Simulation summary

Compound & Symmetry & Method & Average of the 3 shortest interatomic distances from the Bi site [Å] \\
\hline
Bi$_{2}$S$_{3}$ & P2$_{1}$/c & r2SCAN+D3(BJ) & 2.701 \\